r2SCAN+rVV10 run on freestanding (001)-oriented HfO2 thin film 6 cation layers thick, cut from the ferroelectric orthorhombic Pca2_1 phase, polar axis: c, cell area: 26 Å², adsorbed H2O: 3 per face, H⁺ moved from positive to negative face: 1 (remark: not checked against measurements) finished: avg. bond length (cation layer no. 1 from the +P surface) = 2.127 Å, avg. bond length (cation layer no. 2 from the +P surface) = 2.133 Å, avg. bond length (cation layer no. 3 from the +P surface) = 2.132 Å, avg. bond length (cation layer no. 4 from the +P surface) = 2.131 Å, avg. bond length (cation layer no. 5 from the +P surface) = 2.132 Å, avg. bond length (cation layer no. 6 from the +P surface) = 2.126 Å